Simulation summary

| formula | system | functional | remark | standard reduction potential vs SHE [V] |
|---|---|---|---|---|
| aqueous half-reaction [MoO3F(OH)]²⁻ + H2O + e⁻ ⇌ [MoO2F(OH)3]³⁻ | - | LC-ωPBE-D3(BJ)/SMD//B3LYP-D4 with no outer waters and a literature proton hydration energy | the same calculation in ωB97M-V/SMD missed its lab check; the method's mean absolute error on like measurements is 0.44 V | -1.78 |
| aqueous half-reaction [Sn(H2O)6]⁴⁺ + 2 e⁻ ⇌ [Sn(H2O)5]²⁺ + H2O | - | ωB97M-V/SMD//B3LYP-D4 with 12 explicit outer waters plus a DLPNO-CCSD(T) correction found without them | the method's mean absolute error on like measurements is 0.09 V | 0.43 |
| aqueous half-reaction [SnCl2(OH)2(H2O)2] + 2 H⁺ + 2 e⁻ ⇌ [SnCl2(H2O)2] + 2 H2O | - | PBE0-D3(BJ)/SMD//B3LYP-D4 with no outer waters | the same calculation in ωB97M-V/SMD missed its lab check; the method's mean absolute error on like measurements is 0.38 V | 0.52 |
| 2H⁺/2e⁻ reduction of [SnCl(OH)₄(H₂O)]⁻ to [SnCl(OH)₂]⁻ and 3 H₂O in water | - | ωB97M-V/C-PCM//B3LYP-D4 with no outer waters | the same calculation in ωB97M-V/SMD missed its lab check | 0.33 |
| aqueous half-reaction [Cu(C2H8N2)(H2O)3]²⁺ + e⁻ ⇌ [Cu(C2H8N2)(H2O)]⁺ + 2 H2O | ligand, in any protonation state: ethylenediamine | ωB97M-V/SMD//B3LYP-D4 with no outer waters and a literature proton hydration energy | this method missed its lab check; the method's mean absolute error on like measurements is 0.49 V | 0.37 |
| reduction half-reaction [Co(OH)₂(H₂O)₄]⁺ + e⁻ → [Co(OH)₂(H₂O)₄] in water | - | r²SCAN-D4/SMD//B3LYP-D4 with 12 explicit outer waters | the method's mean absolute error on like measurements is 0.30 V | 0.55 |
| aqueous half-reaction [MoF(OH)4(H2O)]⁻ + H⁺ + e⁻ ⇌ [MoF(OH)3(H2O)2]⁻ | - | LC-ωPBE-D3(BJ)/SMD//B3LYP-D4 with no outer waters | the same calculation in ωB97M-V/SMD missed its lab check; the method's mean absolute error on like measurements is 0.44 V | -0.45 |
| aqueous half-reaction [Co(H2O2)(O2)(H2O)4]⁺ + e⁻ ⇌ [Co(HO2)2(H2O)3] + H2O | ligand, in any protonation state: peroxide | ωB97M-V/SMD//B3LYP-D4 with 12 explicit outer waters | the method's mean absolute error on like measurements is 0.19 V; a ligand is largely a radical, so the oxidation state is only formal | 0.52 |
| aqueous half-reaction [Mn(OH)(H2O)5]²⁺ + e⁻ ⇌ [Mn(OH)(H2O)5]⁺ | - | ωB97M-V/SMD//B3LYP-D4 with 12 explicit outer waters | the method's mean absolute error on like measurements is 0.19 V; a structure keeps a stray imaginary mode | 1.03 |
| aqueous half-reaction [Ru(C5H7O2)(H2O)4]²⁺ + e⁻ ⇌ [Ru(C5H7O2)(H2O)4]⁺ | ligand, in any protonation state: acetylacetonate | r²SCAN-D4/SMD//B3LYP-D4 with 12 explicit outer waters | the method's mean absolute error on like measurements is 0.30 V | -0.31 |
| aqueous half-reaction [MoO2F4]²⁻ + H⁺ + e⁻ ⇌ [MoOF4(OH)]²⁻ | - | ωB97M-V/C-PCM//B3LYP-D4 with no outer waters | the same calculation in ωB97M-V/SMD missed its lab check | 0.34 |
| aqueous half-reaction [Sn(HPO4)(OH)4(H2O)]²⁻ + 2 H⁺ + 2 e⁻ ⇌ [Sn(HPO4)(OH)2]²⁻ + 3 H2O | ligand, in any protonation state: phosphate | PBE0-D3(BJ)/SMD//B3LYP-D4 with 12 explicit outer waters | the method's mean absolute error on like measurements is 0.19 V | 0.20 |
| aqueous half-reaction [Au(C2O4)(OH)(H2O)] + 2 e⁻ ⇌ [Au(C2O4)(OH)]²⁻ + H2O | ligand, in any protonation state: oxalate | ωB97M-V/C-PCM//B3LYP-D4 with no outer waters and a literature proton hydration energy | the same calculation in ωB97M-V/SMD missed its lab check | 1.10 |
| the aqueous half-reaction [Ce(HO2)3(H2O)4]⁺ + e⁻ ⇌ [Ce(HO2)3(H2O)3] + H2O | ligand, in any protonation state: peroxide | LC-ωPBE-D3(BJ)/SMD//B3LYP-D4 with no outer waters and a literature proton hydration energy | the same calculation in ωB97M-V/SMD missed its lab check; the method's mean absolute error on like measurements is 0.44 V | 0.86 |
| aqueous half-reaction [Te(OH)6] + 2 e⁻ ⇌ [TeO2(OH)2]²⁻ + 2 H2O | - | ωB97M-V/SMD//B3LYP-D4 with 12 explicit outer waters | the method's mean absolute error on like measurements is 0.19 V | 0.37 |
| aqueous half-reaction [Cu(CHO2)(H2O)5]⁺ + e⁻ ⇌ [Cu(CHO2)(H2O)2] + 3 H2O | ligand, in any protonation state: formate | LC-ωPBE-D3(BJ)/SMD//B3LYP-D4 with no outer waters and a literature proton hydration energy | the same calculation in ωB97M-V/SMD missed its lab check; the method's mean absolute error on like measurements is 0.44 V | 0.67 |
| aqueous half-reaction [MoOF(OH)4]²⁻ + H⁺ + e⁻ ⇌ [MoF(OH)5]²⁻ | - | PBE0-D3(BJ)/SMD//B3LYP-D4 with no outer waters | the same calculation in ωB97M-V/SMD missed its lab check; the method's mean absolute error on like measurements is 0.38 V | -0.39 |
| the aqueous half-reaction [RuO3(OH)(H2O)] + H⁺ + e⁻ ⇌ [RuO(OH)4] | - | r²SCAN-D4/SMD//B3LYP-D4 with no outer waters | the same calculation in ωB97M-V/SMD missed its lab check; the method's mean absolute error on like measurements is 0.26 V | 1.35 |
| aqueous half-reaction [CoCl3(H2O)3] + e⁻ ⇌ [CoCl3(H2O)3]⁻ | - | LC-ωPBE-D3(BJ)/SMD//B3LYP-D4 with no outer waters and a literature proton hydration energy | the same calculation in ωB97M-V/SMD missed its lab check; the method's mean absolute error on like measurements is 0.44 V | 1.74 |
| aqueous half-reaction [Fe(OH)2(H2O)4]⁺ + e⁻ ⇌ [Fe(OH)2(H2O)3] + H2O | - | LC-ωPBE-D3(BJ)/SMD//B3LYP-D4 with no outer waters and a literature proton hydration energy | the same calculation in ωB97M-V/SMD missed its lab check; the method's mean absolute error on like measurements is 0.44 V | 0.49 |
| half-reaction [Ru(OH)₃(H₂O)₃]⁺(aq) + H⁺(aq) + e⁻ → [Ru(OH)₂(H₂O)₄]⁺(aq) | - | PBE0-D3(BJ)/SMD//B3LYP-D4 with 12 explicit outer waters | the method's mean absolute error on like measurements is 0.19 V | 0.89 |
| aqueous half-reaction [Cu(OH)3(H2O)] + H2O + H⁺ + e⁻ ⇌ [Cu(OH)2(H2O)3] | - | ωB97M-V/C-PCM//B3LYP-D4 with no outer waters | the same calculation in ωB97M-V/SMD missed its lab check | 2.04 |
| aqueous half-reaction [Co(H2O)6]³⁺ + e⁻ ⇌ [Co(H2O)6]²⁺ | - | r²SCAN-D4/SMD//B3LYP-D4 with 12 explicit outer waters | the method's mean absolute error on like measurements is 0.30 V | 1.13 |
| aqueous half-reaction [MoOF5]⁻ + e⁻ ⇌ [MoOF5]²⁻ | - | PBE0-D3(BJ)/SMD//B3LYP-D4 with no outer waters and a literature proton hydration energy | the same calculation in ωB97M-V/SMD missed its lab check; the method's mean absolute error on like measurements is 0.38 V | 0.52 |